HBr on an otherwise clean Al(111) surface (coverage 0.91 per nm², intact) was studied in r2SCAN+rVV10 (remark: at best metastable, as a reacted form is lower in r2SCAN+rVV10), where its shortest nonbonded distance from adsorbate H to surface Al equals 2.79 Å and its largest change in Br-H bond length on adsorption equals 0.034 Å.